First-principles data

| crystal | case | theory | result |
|---|---|---|---|
| zinc blende ZnO with Ti on 4.17% of the cation sites and compensating vacancies on 4.17% of the cation sites | stress-free, one quasi-random Zn44Ti2O48 cell | r2SCAN+rVV10 | mean Bader charge on Ti atoms 2.20 e; mean Bader charge on Zn atoms 1.28 e; mean Bader charge on O atoms -1.27 e |
| titanium-doped ZrO2 in the polar Pca2_1 phase, Ti on 12.5% of cation sites | clamped to the polar phase's (001) plane at 0% biaxial strain, in its own lowest orientation, one quasi-random Zr28Ti4O64 cell | r2SCAN+rVV10 | mean Bader charge on Ti atoms 2.36 e; mean Bader charge on Zr atoms 2.69 e; mean Bader charge on O atoms -1.32 e |